- Sr2AuIn3 (Fmmm): r²SCAN Drude plasma frequency 4.18 eV, rms Fermi velocity ⟨v_F²⟩^(1/2) 6.92 ×10⁵ m/s, product of resistivity and mean free path 20.8 ×10⁻¹⁶ Ω m², smallest principal plasma frequency 3.41 eV, largest principal plasma frequency 5.37 eV, ρλ product along the best axis 12.7 ×10⁻¹⁶ Ω m²
- monoclinic Au$_{3}$Mg$_{6}$Pd (P2$_{1}$/m): r²SCAN Pd 4d electron count per atom (filled states) 9.7, Pd 4d-band center vs. E$_{F}$ (occupied states) -3.14 eV, Au 5d electron count per atom (filled states) 9.8, Au 5d-band center vs. E$_{F}$ (occupied states) -5.13 eV
- monoclinic Pd$_{4}$Ti$_{3}$Zn$_{2}$ (C2/m): r²SCAN Ti 3d partial density of states at the Fermi level per eV per Ti atom 0.96, Pd 4d partial density of states at the Fermi level per eV per Pd atom 0.14, Zn 3d partial density of states at the Fermi level per eV per Zn atom 0.009
- Tl2MnCrS4 (Fddd): r²SCAN+rVV10 cell volume per atom 24.8 A^3/atom
- triclinic Al$_{13}$Mn$_{2}$ (P$\bar{1}$): r²SCAN net spin moment 0.00 μ_B/atom
- monoclinic CoO$_{6}$Sr$_{3}$Zn (C2/c): r²SCAN+U net spin moment 0.00 μ_B/atom
- AgBiSeS (P63mc): HSE theoretical direct band gap 1.59 eV, theoretical band gap with SOC 0.83 eV, theoretical lowest direct bandgap including spin-orbit interaction 1.01 eV
- monoclinic CP$_{2}$Ru$_{2}$Sr$_{2}$ (C2/m): r²SCAN compression modulus 90 GPa
- KGa(SO4)2 (C2/m): r²SCAN shifted to the HSE06 gap static refractive index n(0) 1.58, clamped-ion dielectric permittivity ε(∞) 2.50, n at 589 nm 1.59, static electronic birefringence 0.023, birefringence at 589 nm 0.024, V$_{d}$ 80
- hexagonal As$_{4}$GaNa$_{3}$Sr$_{3}$ (P6$_{3}$mc): r²SCAN+rVV10 conduction-band density-of-states effective mass 0.21 m_e, N$_{c}$ at room temperature 2.4e+18 cm^-3, gap to the next-higher conduction band 0.93 eV, m$_{h}$ 0.51 m_e, hole DOS mass m$_{dh}$ 0.63 m_e, effective density of states in the valence band at room temperature 1.3e+19 cm^-3
- orthorhombic Ca$_{2}$NiZn (Amm2): r²SCAN unscreened Drude plasma energy 4.30 eV, lowest principal unscreened plasma frequency 3.26 eV, position of the lowest plasmon resonance 5.83 eV, Q$_{LSP}$ (−ε′/ε″) at 633 nm 0.41, opaque-surface solar absorptance α$_{sol}$ 36 %, visible light transmittance of a 10 nm film 35 %
- Pd6Ag3Ge (P21/m): r²SCAN d$_{NN}$(Pd–Ge) 2.44 Å, shortest Pd–Pd distance 2.71 Å, d$_{NN}$(Pd–Ag) 2.75 Å
- MgSn2As2 (R-3m): r²SCAN+rVV10 shear modulus μ 32.9 GPa, Young's modulus 82.4 GPa, negative ratio of transverse to axial strain 0.25, density 5.76 g/cm^3, B 54.6 GPa, universal anisotropic index 0.42
- hexagonal AlCu$_{6}$Li (P$\bar{6}$m2): r²SCAN imaginary part of the dielectric constant due to interband transitions at 0.5 eV 53, imaginary part of the dielectric constant due to interband transitions at 0.75 eV 39, imaginary part of the dielectric constant due to interband transitions at 1 eV 23, imaginary part of the dielectric constant due to interband transitions at 1.25 eV 26, imaginary part of the dielectric constant due to interband transitions at 1.5 eV 31, imaginary part of the dielectric constant due to interband transitions at 2 eV 9.5
- Na3Ba(O2)4 (I4/mmm): r²SCAN Ba 5d partial density of states at the Fermi level per eV per Ba atom 0.12, O 2p partial density of states at the Fermi level per eV per O atom 0.69
- triclinic F$_{8}$Fe$_{4}$Li$_{2}$O$_{3}$ (P$\bar{1}$): r²SCAN+U conduction-band density-of-states effective mass 21 m_e, N$_{c}$ at room temperature 2.4e+21 cm^-3, E(next same-spin CB) − E(lowest CB) 0.06 eV, m$_{h}$ 3.6 m_e, hole DOS mass m$_{dh}$ 10 m_e, effective density of states in the valence band at room temperature 7.9e+20 cm^-3
- Fr2NaEuCl6 (Fm-3m): r²SCAN+rVV10 convex hull distance ΔE$_{hull}$ 0.0 meV atom⁻¹, density 4.42 g/cm^3, heat of formation with spin-orbit effects included -2.364 eV/atom
- monoclinic Br$_{4}$InK$_{2}$Tl (P2/m): r²SCAN+rVV10 conduction-band density-of-states effective mass 0.45 m_e, N$_{c}$ at room temperature 7.5e+18 cm^-3, gap to the next-higher conduction band 0.49 eV, m$_{h}$ 4.1 m_e, hole DOS mass m$_{dh}$ 8.0 m_e, effective density of states in the valence band at room temperature 5.7e+20 cm^-3
- orthorhombic CuMgNi (Imma): r²SCAN compression modulus 121 GPa
- orthorhombic Ga$_{6}$Ru (Cmcm): r²SCAN imaginary part of the dielectric constant due to interband transitions at 3 eV 30, imaginary part of the dielectric constant due to interband transitions at 5 eV 9.4
- rhombohedral Ca$_{2}$GeNi$_{3}$ (R$\bar{3}$m): r²SCAN mean Bader charge on calcium atoms 1.27 e, mean Bader charge on nickel atoms -0.61 e, mean Bader charge on germanium atoms -0.69 e
- W2Ni5Pt5 (C2/m): r²SCAN imaginary part of the dielectric constant due to interband transitions at 3 eV 21, imaginary part of the dielectric constant due to interband transitions at 5 eV 7.5
- cubic O$_{6}$PtPuRa$_{2}$ (Fm$\bar{3}$m): r²SCAN+U electric field gradient (EFG) V$_{zz}$ at radium nuclei 0.37 ×10²¹ V/m², quadrupole asymmetry parameter for radium 0.00, electric field gradient (EFG) V$_{zz}$ at oxygen nuclei 11.2 ×10²¹ V/m², quadrupole asymmetry parameter for oxygen 0.11, modulus of the oxygen nuclear quadrupole coupling e²Qq/h 6.96 MHz, max. NQR freq. (O) 2.08 MHz
- Cs2FeGaS4 (C2): r²SCAN+rVV10 shifted to the HSE06 gap static refractive index n(0) 2.02, clamped-ion dielectric permittivity ε(∞) 4.10, n at 589 nm 2.12, static electronic birefringence 0.179, birefringence at 589 nm 0.232, V$_{d}$ 12